DFT results

r²SCAN predicts that the (211) face of Ru16Si15Sb in Fm-3m, no. 225 has a workfunction of 4.72 eV. r²SCAN gives the (01-1) face of CuGa7Si8O28 in P1, no. 1 a γ_surf of 1.27 J/m^2. r2SCAN+D4 predicts that Ta2Mo2O11 in R-3m, no. 166 has an E_exf of 28.51 meV/Å^2. r²SCAN predicts that CuSi15N32 in R-3, no. 148 has a D_calc of 4.39 g/cm3, an E_compound − E_competing phases of 429 meV/atom and an E_coh of 5.24 eV per atom. HSE06, as a correction to r2SCAN+rVV10 gives the (100) face of NaTbSe2 in I4_1/amd, no. 141 (remark: 4f levels left out) an ionisation potential at the HSE06 level of 5.36 eV and an electron affinity (EA) from the HSE06 hybrid functional of 2.94 eV. the study of a defect (r2SCAN, along one configuration coordinate) predicts that gallium incorporated on the zirconium sublattice in Zr3TiO8 in I-42m, no. 121 has a full width at half-maximum (FWHM) of the defect-related PL band at room temperature of 0.65 eV and a defect Huang-Rhys factor S of 25.2. r²SCAN gives the (100) face of Pr3InO in Pm-3m, no. 221 a γ_surf of 0.97 J/m^2. r²SCAN predicts that NaAuGe in Imm2, no. 44 has a formation energy of -0.33 eV per atom.